At the r²SCAN level, a tetragonal Pt7SnSi2(1 1 6) slab (I4/mmm, #139) (remark: on (116), with the saddle 0.98 eV below the gas) shows a r2SCAN H2S(g) dissociative chemisorption barrier of 0.00 eV.
At the r²SCAN level, a tetragonal CaPdHg5(1 1 2) slab (P4/mmm, #123) (remark: on (112), S next to Ca, H to Ca and Hg) shows a r2SCAN H2S(g) dissociative chemisorption barrier of 0.02 eV, a dissociation barrier of adsorbed H2S (r2SCAN) of 0.53 eV, a transition-state (TS) energy for H2S splitting at the r2SCAN level of 0.02 eV and an EFS(H2S dissociation, adjacent fragments, r²SCAN) of -0.63 eV.
At the r²SCAN level, the (10-14) surface of Ni3Si4 (R-3m) (remark: on (10−14), with the saddle 0.42 eV below the gas) shows a r2SCAN H2S(g) dissociative chemisorption barrier of 0.00 eV.